Computed values

[Sn(C3H4N2)(OH)(H2O)2]⁺ cation in water, distorted seesaw, singlet, ligand bound by 1 ring N, protonated at ring N; ligand, in any protonation state: pyrazole by B3LYP-D4/C-PCM with no outer waters => bond length r(O-H) at the H bearing the most positive charge 0.972 Å, zero-point vibrational energy 348.8 kJ/mol, CN of Sn 4
gas-phase reaction SnEtCl3 → SnCl3 + Et by a collision-limit estimate on r²SCAN-D4//PBE0-D3(BJ) (remark: not checked against measurements) => log₁₀ of the upper-bound high-pressure-limit rate coefficient in s⁻¹ at 200 °C -7.0, log₁₀ of the upper-bound high-pressure-limit rate coefficient in s⁻¹ at 300 °C -2.3, log₁₀ of the upper-bound high-pressure-limit rate coefficient in s⁻¹ at 400 °C 0.9
AlN (P63mc), recoiling N atom, wurtzite structure, bonded to 4 Al, 192-atom cell at 0 K, kicked along [0.11 0.08 -0.19 -1], 10° from pointing at a bonded neighbour, on a line that passes 0.3 Å from the Al atom 1.9 Å ahead, one trajectory after a recoil of 51.4 eV by r²SCAN molecular dynamics => PKA displacement at t = 2.54 fs 0.66 Å, PKA displacement at t = 3.41 fs 0.85 Å, PKA displacement at t = 5.44 fs 1.08 Å, PKA displacement at t = 8.32 fs 1.08 Å, PKA displacement at t = 12.07 fs 1.12 Å, PKA displacement at t = 17.76 fs 1.36 Å
antipolar orthorhombic (Pbca) Hf0.5Zr0.5O2 with Al on 12.5% of the cation sites and F on 6.25% of the anion sites, stress-free, one quasi-random Hf14Zr14Al4O60F4 cell by DFT-r2SCAN (remark: not checked against measurements; a more distorted form of the stress-free polar phase is lower) => total energy difference with respect to the polar Pca2_1 polymorph 20.7 meV per formula unit
Al(C2H5)Cl2 adsorbed on θ-CuAl2(001) with Al termination by r²SCAN+rVV10//rev-vdW-DF2 (remark: the same calculation in rev-vdW-DF2 missed its lab check on binding energies) => adsorption free energy in the harmonic approximation at 200 °C and 10 Pa -0.46 eV, adsorption free energy in the harmonic approximation at 300 °C and 10 Pa -0.19 eV, adsorption free energy in the harmonic approximation at 400 °C and 10 Pa 0.07 eV
gas-phase dissociative ionization e⁻ + Si(vinyl)Cl3 → Si(vinyl)Cl2 + Cl⁺ + 2 e⁻ by B2GP-PLYP-D3(BJ)//ωB97X-D3(BJ) (remark: not checked against measurements) => minimum energy thermochemically required for the reaction at 0 K 17.57 eV
one Pb atom on substrate-free graphene with a hexagonal six-atom vacancy whose 6 undercoordinated edge atoms are exchanged for N, as adsorbed by r²SCAN+rVV10 => Bader charge on the Pb atom 1.13 e, local magnetic moment on the Pb atom from Hirshfeld partitioning 0.42 μB, total spin moment of the cell 1.03 μB, shortest Pb-N distance 2.63 Å
aqueous cleavage of the Si-O bond of SiF2-O in the ring SiF2O(SiH2O)4 (a cluster model of SiO2) by HF, extra explicit waters: 3, etchant: 1 M, mechanism: associative, path: alternative to the lowest found by r²SCAN-D4/SMD//B3LYP-D4 (remark: this method missed its lab check) => largest free energy barrier at 25 °C measured from the reactants or any preceding minimum 43.9 kJ/mol
bare TiN(100), full inhibitor layer of N,N-dimethylaniline (bound by PhNMe2 → C8H10N* + ½ H2), 1.78 nm² cell, 2.2 molecules per nm² by r²SCAN+rVV10 (remark: its electronic state is in doubt) => work function (WF) 2.99 eV
free-standing α-Al2O3(11-20) slab (corundum, R-3c) with 6 cation layers, 4 adsorbed H2O per face per 36 Å² surface unit cell, indices based on a 4.8 × 4.8 × 13.0 Å unit cell by r²SCAN+rVV10 (remark: not checked against measurements; some molecules are loosely bound and turn easily; sensitive to the arrangement of H) => mean d(M–O_3c) on the higher-E_vac face 1.87 Å, average Bader charge of O bonded to 3 cations at the surface with the higher vacuum level -1.64 e, mean d(M–O_4c) on the higher-E_vac face 1.91 Å, average Bader charge of O bonded to 4 cations at the surface with the higher vacuum level -1.68 e, avg. bond length of OH bound to 1 cation (higher-E_vac face) 1.86 Å, mean net charge per OH from Bader analysis (bound to 1 cation, higher-vacuum-level face) -0.78 e
gaseous Hf(CH2Ph)Cl3, name: (benzyl)trichlorohafnium by PBE0-D3(BJ)//ωB97X-D3(BJ) (remark: not checked against measurements) => vertical ionization energy 8.44 eV, adiabatic ionisation energy to the rearranged cation 7.55 eV, vertical electron affinity (VEA) 0.69 eV, adiabatic electron affinity (anion optimises to a rearranged structure) 1.11 eV, anion VDE (rearranged anion structure) 1.72 eV
a-InGaZnO4 with 6.9 OH/nm², reaction O-H* + Ta(NtBu)(NEt2)3 → O-Ta(NtBu)(NEt2)2* + HNEt2 (first ligand exchange), 1.16 nm² surface cell by r²SCAN+rVV10 (remark: crowded by its periodic images; one patch of a glass that a learned potential made) => zero-point energy correction to the activation energy from the adsorbed state -0.05 eV, ΔZPE of the transition state relative to the separated reactants -0.04 eV
indium zinc oxide (amorphous, 2 In per 1 Zn), In atom (bonded to 5 O; 3.29 Å from the defect) at interstitial H (charge -1; as a hydroxyl; nearest metals Zn at 2.5 Å, Zn at 2.6 Å, In at 2.6 Å, In at 2.6 Å and In at 2.8 Å) by LAK on r²SCAN geometries (remark: such values missed their lab check, which had only other elements; a learned potential made the glass; it may ionize in a larger cell; metals trap two of the electrons, and in HSE06 such forms are almost never as stable as charge +1; includes a lasting rearrangement of the glass) => indium-115 quadrupolar coupling C_Q 87 MHz
N in place of O at the 180° domain wall on (100) in tetragonal PbTiO3, with a and b clamped to SrTiO3, charge -1, defect at (0, 0.5, 0.5) of the non-polar parent's cell, one defect per 65 Å² of wall by PBEsol on r²SCAN+rVV10 geometries (remark: not checked against measurements; uncorrected for its images' field, which can attract the wall) => defect binding energy at the domain wall, where positive values favour binding 0.040 eV, absolute energy difference between the two domains 0.001 eV
bare NiAl(110), C atom (bonded to O and Cr; one of 4 alike) of intact adsorbed Cr(CO)6, coverage 1.08 per nm² by r²SCAN ΔSCF on r²SCAN+rVV10 geometries (remark: not checked against measurements; at best metastable, as a reacted form is lower) => ΔBE(C 1s) vs. C bonded to O and Cr in Cr(CO)6(g), bare-surface work function added -2.44 eV, initial-state part of the C 1s shift (relative to C bonded to O and Cr in gaseous Cr(CO)6, after adding the adsorbate-free surface's work function) 0.23 eV, final-state (screening) part of the C 1s shift (relative to C bonded to O and Cr in gaseous Cr(CO)6, after adding the adsorbate-free surface's work function) -2.67 eV
B2H6 adsorbed on bare bixbyite In2O3(111), coverage 0.56 per nm², intact by RPBE-D3//r²SCAN+rVV10 (remark: not checked against measurements; at best metastable, as a reacted form is lower in r2SCAN+rVV10) => adsorption energy (negative if bound) -0.39 eV
entrance-channel complex of the gas-phase Ru(CO)3 + HI → RuHI(CO)3 oxidative addition, multiplicity: singlet by ωB97M-V//ωB97X-D3(BJ) (remark: not checked against measurements) => 298 K enthalpy referenced to the isolated reactants -84.7 kJ/mol
indium zinc oxide (amorphous, 1 In per 5 Zn), O atom (bonded to 2 In and 2 Zn; 3.82 Å from the defect) at interstitial H (charge -1; as a hydroxyl; nearest metals Zn at 2.3 Å, Zn at 2.3 Å, In at 2.5 Å, Zn at 2.6 Å and Zn at 2.6 Å) by HSE06 on r²SCAN geometries (remark: such values missed their lab check; a learned potential made the glass; it may ionize in a larger cell; metals trap two of the electrons, and in HSE06 such forms are almost never as stable as charge +1; includes a lasting rearrangement of the glass) => ¹⁷O NMR quadrupolar coupling parameter C_Q 2.43 MHz
GaN (P6_3mc), wurtzite phase, under negative hydrostatic pressure by DFT-r2SCAN => elastic modulus under equal triaxial loading (3B = 3 × bulk modulus) 587 GPa
Mn impurity at the Sigma 3 (111) symmetric tilt boundary about [1-10] in bcc Mo, 0.69 nm² per solute atom by RPBE (remark: the same calculation in r2SCAN missed its lab check) => segregation energy at the most stable site, relative to a substitutional site in bulk Mo (negative = favorable segregation) -0.83 eV
indium gallium oxide (amorphous, 2 In per 1 Ga), Ga atom (neighbours O at 1.84, 1.88 and 1.89 Å; nearest metal Ga at 3.13 Å; 1.81 Å from the defect) with the most spin in its sphere at an O vacancy (charge +1; the missing O was bonded to 2 In and 2 Ga; nearest metals Ga at 1.8 Å, In at 2.5 Å, Ga at 2.6 Å, In at 2.8 Å and Ga at 3.4 Å) by DFT-r2SCAN (remark: not checked against measurements; a learned potential made the glass; it may ionize in a larger cell; this method's Ga and In couplings were 30 to 70% too small in two measured radicals; the isotropic part lacks core polarization; this form is never the stable one in HSE06) => ⁶⁹Ga Fermi-contact hyperfine constant 2562 MHz, smallest-magnitude ⁶⁹Ga A-tensor principal value 2492 MHz, ⁶⁹Ga HFC tensor principal value of intermediate magnitude 2493 MHz, largest-magnitude principal value of the ⁶⁹Ga hyperfine tensor 2699 MHz
gas-phase reaction BiH2Ph → BiH + C6H6 by r²SCAN-D4//PBE0-D3(BJ) (remark: not checked against measurements; spin-orbit coupling is treated only roughly) => ΔH(298 K) of reaction -28.0 kJ/mol
gallium-doped Si3Ge (P-4m2) containing 2.5×10²⁰ cm⁻³ of substitutional Ga_Ge (2.08% of that sublattice), ordered alloy phase, periodic dopants in the neutral charge state, undoped r2SCAN lattice vectors, spin-orbit effects omitted by DFT-r2SCAN (remark: not checked against measurements) => free holes per dopant 1
single Bi adatom on Ru(0001), with a quarter layer of O in hcp hollows (2×2), before reaction with the surface by r²SCAN+rVV10 (remark: this method missed its lab check; the slab's magnetism may be an artefact) => adatom adsorption energy vs. free atom, sign chosen so that positive means bound 3.73 eV
H3PO4-assisted Si-O hydrolysis step in aqueous etching of SiO2 (modeled by the Si(OH)F2-OSi(OH)3 cluster), extra explicit waters: 3, etchant: 1 M, mechanism: associative by ωB97M-V/SMD//B3LYP-D4 (remark: this method missed its lab check; in ωB97M-V/SMD it lies below a neighboring minimum, so is no barrier from that side) => Gibbs free energy of TS3 (H transfer) relative to the separated reactants at 25 °C 44.1 kJ/mol
gallium-doped wurtzite Al0.67Sc0.33N (16.7% of cation sites), (0001) thin film, in-plane biaxial strain +2%, one Al24Sc16Ga8N48 quasirandom supercell, homogeneous ferroelectric switching along the path through the planar h-BN-like configuration by DFT-r2SCAN (remark: the same calculation in r2SCAN+rVV10 missed its lab check; real films switch at far lower fields) => intrinsic Ec from the steepest slope of the path (forward) 17.2 MV/cm, intrinsic coercive field from max. dE/dP along the path, backward switching 17.1 MV/cm
[Pd(OH)2(H2O)2] (solvent: water), sq. planar, 2S + 1 = 1 by B3LYP-D4/C-PCM with no outer waters => bond length r(O-H) at the H bearing the most positive charge 0.973 Å, zero-point vibrational energy 199.0 kJ/mol, CN of Pd 4
substitutional Si on the W site in amorphous W36Si14N50, averaged over sites by RPBE on r²SCAN geometries (remark: not checked against measurements; a learned potential made the glass; some hops end in hardly any well; the glass settled further at some sites; sites were chosen for an easy hop of the host's atom) => migration barrier into a neighboring W vacancy 0.94 eV
aqueous conversion of [Ga(NO3)(OH)(H2O)4]⁺ (octahedral, singlet, ligand bound by 1 O) to [Ga(NO3)(OH)(H2O)3]⁺ (octahedral, singlet, ligand bound by 2 O), balanced by liquid water; ligand, in any protonation state: nitrate by r²SCAN-D4/SMD//B3LYP-D4 with no outer waters (remark: not checked against measurements) => change in standard Gibbs free energy at 25 °C 4.5 kJ/mol
gaseous RhCl2(NH2)⁻, doublet, anion of: amidodichlororhodium by B2GP-PLYP-D3(BJ)//ωB97X-D3(BJ) => electronic energy of the quartet relative to the doublet 0.54 eV
electron-capture-induced dissociation of vapor-phase Ir(PH3) into PH3 and Ir⁻ by PBE0-D3(BJ)//ωB97X-D3(BJ) (remark: not checked against measurements) => minimum energy thermochemically required for the reaction at 0 K 0.69 eV
layer of Br adatoms on Si-terminated ZrSi2(021) (lattice parameters c < a < b), surface cell area 0.92 nm² by rev-vdW-DF2 => electron work function at a surface coverage of 1.1 nm⁻² 4.83 eV, Bader net charge per adsorbed species (mean) at 1.1/nm² -0.60 e, electron work function at a surface coverage of 2.2 nm⁻² 4.69 eV, Bader net charge per adsorbed species (mean) at 2.2/nm² -0.60 e, electron work function at a surface coverage of 3.3 nm⁻² 4.55 eV, Bader net charge per adsorbed species (mean) at 3.3/nm² -0.60 e